DFT results

formula & case & functional & Bader charge of the Sr atom [e] & total Bader charge of the ligands [e] & outward displacement of the Sr atom [Å] & length of the Sr atom's shortest bond to the surface [Å] & number of the Sr atom's remaining bonds to the surface \\
\hline
(111) facet of SrF2 & top Sr atom (originally bonded to 7 F) carrying 2 CH3COO (the surface has 2 F fewer), cell area 1.29 nm² & r2SCAN+rVV10 & 1.71 & -1.70 & 0.05 & 2.43 & 5 \\